First-principles data

r²SCAN+DMFT at 300 K with U = 5.8 eV and a fixed double counting gives Ruddlesden–Popper Sr4V3O10 (u: 5.8, double counting: fixed, kelvin: 300) a spectral weight on magnetic ions normalised to the total at the poorer edge of the DMFT energy gap, assigned 0 if there is no gap or a broad band sets it of 0.00 %.

DFT-r2SCAN gives Gd7Sc8RuO16 (Pm) (remark: the magnetic order is undecided) a total magnetic moment per atom of 0.0 Bohr magnetons per atom.